* HfS2 (P-3m1), 1T polytype, in tension along [2-1-10], other stresses relaxed: r2SCAN+rVV10 strain energy (at 1% tensile strain) 1.0 meV/atom, strain energy (at 2.5% tensile strain) 6.0 meV/atom, strain energy (at 5% tensile strain) 23.0 meV/atom, strain energy (at 7.5% tensile strain) 49.2 meV/atom, strain energy (at 10% tensile strain) 83.5 meV/atom, strain energy (at 12.5% tensile strain) 124.6 meV/atom
* Mo3Si (Pm-3n, #223), Ni_i migration: DFT-r2SCAN Bader charge of Ni (in the lowest state) -0.85 e, magnetic moment of Ni (in the lowest state) 0 μB, relaxation volume (in the lowest state) 16.6 Å³, shortest Ni-Mo distance (in the lowest state) 2.19 Å, shortest Ni-Si distance (in the lowest state) 2.25 Å
* α-cristobalite SiO2(101) surface with 4.9 single silanol groups per nm², band of the bend of OH bonded to Si (the lower in wavenumber of 2 such; one mode per cell) at the reacting site after the step Ge-O-H* + Hf(NMe2)4 → Ge-O-Hf(NMe2)3* + HNMe2 (earlier: GeCl4 binds at O-H and loses Cl as HCl, then H2O replaces the grafted group's Cl with OH, releasing HCl (three times)), slab model with a cell area of 1.6 nm²: rev-vdW-DF2 (remark: not checked against measurements; the product may have lower forms) infrared intensity (per cell, field normal to the surface) 1.4 km/mol
* amorphous oxide with a metal composition of In:Ga:Zn = 2:1:3, O atom (bonded to 4 In at 2.11 to 2.47 Å), quenched structure 6, no defects: LAK on r2SCAN geometries (remark: such values missed their lab check; a learned potential made the glass; the sign means little, as η is near 1) quadrupole coupling C_Q of ¹⁷O -1.44 MHz
* a-InGaZnO4 terminated by OH at an areal density of 6.9 nm⁻², band of the scissor of SiH2 bonded to two O (one mode per cell) at the reacting site after the step O-H* + O-SiH2(NEt2)* → (O)2SiH2* + HNEt2 (earlier: SiH2(NEt2)2 binds at O-H and loses NEt2 as HNEt2), slab model with a cell area of 1.2 nm²: DFT-PBEsol (remark: such values missed their lab check in r2SCAN+rVV10; one small patch, and a learned potential made the glass; the product may have lower forms) harmonic wavenumber 946 cm-1
* a-InZnO (In:Zn = 1:2), Zn atom (bonded to 4 O at 1.95 to 2.03 Å) (the higher in coupling of 2 such), quenched structure 6, no defects: r2SCAN with semicore states (remark: such values missed their lab check; a learned potential made the glass) quadrupole coupling C_Q of ⁶⁷Zn 16.3 MHz
* clean (110) surface of molybdenum, band of the antisymmetric C-H stretch of CH3 bonded to C (2 modes per cell) at the reacting site after the step EtSH → SEt* + H* (EtSH dissociates at a bond to H), slab model with a cell area of 1.1 nm²: r2SCAN+rVV10 (remark: not checked against measurements; the product may have lower forms) infrared intensity (per cell, field normal to the surface) 7.2 km/mol
* a-InZnO (In:Zn = 2:1), H atom (of a hydroxyl; nearest O at 0.992 and 1.73 Å; its O has In at 2.13 Å (which has 6 O), In at 2.16 Å (6 O)) at interstitial H (charge +1; as a hydroxyl; nearest metals In at 2.6 Å, In at 2.7 Å, In at 3.0 Å, In at 3.1 Å and In at 3.1 Å): DFT-r2SCAN (remark: such values missed their lab check, which had only other elements; a learned potential made the glass; includes a lasting rearrangement of the glass) quadrupole coupling C_Q of ²H 0.214 MHz, field-gradient asymmetry η 0.06
* tetragonal SrTiO3 (I4/mcm), Rh on Ti's site, net spin 1 μB at charge 0 and 0 μB at charge -1: DFT-HSE06 (remark: depends on the cell's size; may include a distortion of the host itself; such values missed their lab check) relaxation energy (charge 0, from the geometry of charge -1) 0.82 eV, Huang Rhys factor (charge 0, from the geometry of charge -1) 14, effective phonon energy (charge 0, along the 0/-1 configuration coordinate) 48 meV, relaxation energy (charge -1, from the geometry of charge 0) 0.85 eV, Huang Rhys factor (charge -1, from the geometry of charge 0) 14, effective phonon energy (charge -1, along the 0/-1 configuration coordinate) 50 meV
* fluorinated (-111) facet of m-HfO2 carrying 18.3 F per nm², one impact of a neutral 25 eV Ne atom, θ = 0°, impact point 0.1 Å from the uppermost Hf atom, impact parameter 0.54 Å to an F at +1.8 Å and 0.10 Å to an Hf at 0 Å relative to the top, Ts = 0 K, depth positive below the highest host atom, negative above: r2SCAN molecular dynamics (remark: one trajectory, not a mean) depth of the projectile (at 0.8 fs) -4.50 Å, depth of the projectile (at 5 fs) -3.85 Å, depth of the projectile (at 9.3 fs) -3.20 Å, depth of the projectile (at 13.5 fs) -2.72 Å, depth of the projectile (at 16 fs) -2.55 Å, depth of the projectile (at 24.8 fs) -2.22 Å
* amorphous oxide with a metal composition of In:Ga:Zn = 10:1:1, O atom (bonded to 4 In at 2.05 to 2.28 Å), quenched structure 7, no defects: LAK on r2SCAN geometries (remark: such values missed their lab check; a learned potential made the glass) quadrupole coupling C_Q of ¹⁷O -2.99 MHz
* the reaction AlH3(N(CH3)3)* → AlH3* + N(CH3)3* on Al-terminated Al3Ti(110) precovered with 7.1 CH3 per nm², 1.4 nm² cell: rev-vdW-DF2 (remark: this method missed its lab check on clean surfaces' barriers; the layer has a lower arrangement that the search missed; the search may have missed a lower arrangement of the layer; the layer is metastable) energy of the transition state relative to the gas-phase reactant -0.63 eV, energy of the transition state less that on the clean surface, both relative to the gas 0.26 eV
* regular N atom (as a self-trapping site) near the interface of SiO2 on Si3N4, 3-coordinated site (all Si) in amorphous Si3N4, 6.2 Å away from interface 2: HISS (remark: one site in one model; the glass itself may hold the carrier; the carrier is trapped on other atoms nearby; the same calculation in HSE06 missed its lab check) transition level above valence band of amorphous Si3N4 (+1/0) 0.32 eV
* Ge on Si's site near the interface of SiO2 on Si0.5Ge0.5(001) strained to Si, 1.2 Å into the amorphous SiO2 from interface 1, at a site bonded to 4 O, Fermi level at the VBM of Si0.5Ge0.5, against Ge and Si: DFT-r2SCAN (remark: one site in one model; not checked against measurements) formation energy (charge 0) 3.77 eV
* Ni (Fm-3m), free-standing 0.52 nm thick (100) film, 3 atomic layers: DFT-PBEsol (remark: this method missed its lab check on elements' work functions) work function 5.01 eV
* β-Si3N4(0001) slab carrying 6.0 NH2 and 6.0 NH per square nanometer, one impact of a neutral 25 eV Ar atom, incident along the normal, aimed at a point 0.1 Å from the highest Si atom, on a line that passes 0.52 Å from H 0.9 Å above the top and 0.98 Å from N at the top, slab at 0 K, at the moment of the greatest force on the projectile: RPBE on r2SCAN geometries (remark: not checked against measurements; one trajectory, not a mean) potential energy (relative to the slab at rest and the projectile far away) 15.76 eV
* GaP:O (F-43m, N_O = 7.7×10²⁰ cm⁻³, 3.12% of P sites), periodic dopants in the neutral charge state, lattice vectors of the r2SCAN-relaxed undoped host: DFT-r2SCAN (remark: not checked against measurements) mean linear lattice strain if the cell were freed -0.394 %, linear lattice strain per dopant density -5.11 Å³, calculated change in the band gap from the dopants' lattice strain alone -0.020 eV
* polar orthorhombic (Pca21) HfO2 with La on 6.25% of the cation sites and V on 6.25% of the cation sites, stress-free, one quasi-random Hf28La2V2O64 cell, uniform polarization reversal through the tetragonal structure: DFT-r2SCAN (remark: not checked against measurements; the tetragonal structure is distorted) switching barrier 14.0 meV per formula unit, energy of the reversed state relative to the start, with the dopants left in place -8.1 meV per formula unit, spontaneous polarization (half the charge switched along c) 39.6 μC/cm²
* the gas-phase oxidative addition PtCl2(CO) + Cl2 → PtCl4(CO): r2SCAN-D4//ωB97X-D3(BJ) (remark: the same calculation in ωB97M-V missed its lab check on transition metals' reaction enthalpies) reaction enthalpy at 298 K -72.7 kJ/mol
* the gas-phase reaction Ru(C2H5)Cp(CO)2 + SiH(OSiH3)3 → RuH(C2H5)(CO)2 + Si(OSiH3)3(cyclo[CHCHCHCHCH]), second reactant: a molecular model of a hydride; surface modeled: silica: PBE0-D3(BJ)//ωB97X-D3(BJ) (ωB97X-V for some structures) (remark: not checked against measurements) reaction enthalpy at 298 K 147.8 kJ/mol
* Ni(CH2CHCH2)Cp adsorbed on Ni/Si-terminated NiSi(111) precovered with 2.6 Si per nm², periodic surface cell of 1.16 square nanometres: RPBE//rev-vdW-DF2 (remark: the same calculation in rev-vdW-DF2 missed its lab check on clean surfaces) formation energy (against Ni(CH2CHCH2)Cp(g)) -0.50 eV
* Ir(CH3NC(CH3)NCH2)(CO)2 adsorbed on Ir(111) precovered with 6.2 CN per nm², periodic surface cell of 1.61 square nanometres: rev-vdW-DF2 (remark: this method missed its lab check on clean surfaces; the layer rearranges into a higher form than its reference, and a lower one may exist; the search may have missed a lower arrangement of the layer; it binds differently on the clean surface) change in adsorption energy from the clean surface (positive if weaker) 0.71 eV
* In-substituted BaTiO3 perovskite (2 In replacing Ti, 1 O vacancy, 8-f.u. cell), most favorable arrangement found, cell and ions relaxed, space group P1, referred to pseudo-cubic axes a ≤ b ≤ c: r2SCAN+rVV10 (remark: not checked against measurements; includes local shifts around the defects) mean polar displacement of Ti along a 0.099 Å, mean polar displacement of Ti along b 0.098 Å, mean polar displacement of Ti along c 0.042 Å, ionic polarization from formal charges 14.3 μC/cm²
* non-crystalline GeS2, reaction Ge-S + H2 → Ge-H + H-S of one molecule with one Ge-S bond, for one 2.25 Å Ge–S bond chosen for its low-energy transition state, attacked Ge coordinated by 4 S, leaving S by 2 Ge, Ge–S–Ge angle 104°: r2SCAN+rVV10 (remark: not checked against measurements; a learned potential made the glass; other bonds change too; the molecule is no longer intact at the start; includes a lasting rearrangement of the glass) energy of the molecule beside the bond before it reacts (relative to the free gas and the empty glass) -0.16 eV
* zinc-blende InP (F-43m, #216), missing P atom paired with a Si dopant on an In site, charge +1, spin 1/2, about Cs symmetry, nucleus: P with 1 Si at 2.28 Å and 3 In at 2.61 to 2.62 Å, 2.28 Å from the atom with the most spin, mean of 3 alike: DD-PBE0 on HSE06 geometries net spin on the atom (in its Voronoi cell) 0.059 electrons
* homogeneous gas-phase silylation step YCl3 + Si2Cl6 → Y(SiCl3)Cl2 + SiCl4: transition-state theory with Eckart tunneling on ωB97M-V//ωB97X-D3(BJ) (remark: not checked against measurements) log10 of the reaction probability per collision (100 °C, high-pressure limit) -13.7, log10 of the reaction probability per collision (200 °C, high-pressure limit) -12.1, log10 of the reaction probability per collision (300 °C, high-pressure limit) -11.0, log10 of the reaction probability per collision (400 °C, high-pressure limit) -10.2
* MoN (Pnma, #62), Re dopant on a Mo site: RPBE on r2SCAN geometries (remark: not checked against measurements; the perfect host can distort, which makes this less sure) solution energy (against bulk Re and bulk Mo) 1.33 eV
* interstitial hydrogen in amorphous indium tantalum oxide (In:Ta = 5:1), mean across sites: DD-PBE0 (remark: a learned potential made the glass; not checked against measurements) lowest single-hop barrier (charge +1, the proton moves to another O) 0.60 eV
* (110) face of bare tantalum, ordered monolayer of C6H6O (R-OH → RO* + ½ H2, R = phenyl), 4.35 molecules per square nanometre, with 2 in the computational cell: BEEF-vdW on rev-vdW-DF2 geometries (remark: this kind of calculation missed its lab check; such changes were mostly too negative; a ring has leant over, and binds through its carbons) change in work function on coating -1.80 eV
* gaseous MnI(CO), name: carbonyliodomanganese: binary-encounter-Bethe (BEB) theory on G0W0 levels//ωB97X-D3(BJ) (remark: not checked against measurements) peak total electron-impact ionization cross section 12.3 Å², electron energy at the peak of the ionization cross section 70 eV
* (2×1)-reconstructed Si(100) surface with each dimer atom capped by a single Cl, etch step (*O)(*Si)(*SiCl)SiCl + HCl(g) → (*O)(*Si)SiCl2 + *SiHCl (HCl breaking the Si-Si dimer bond; O inserted in one of its back bonds), lateral cell size: 1.18 nm²: r2SCAN+rVV10 length of the new Si-Cl bond in the product 2.04 Å, length of the new Si-H bond in the product 1.48 Å
* WSi2 (I4/mmm, #139), K diffusion via vacancies, replacing silicon, with a silicon-site vacancy as its partner: optB86b-vdW on r2SCAN geometries (remark: the same calculation in r2SCAN missed its lab check; may not be converged with the cell's size) activation energy of diffusion at a fixed vacancy concentration 0.31 eV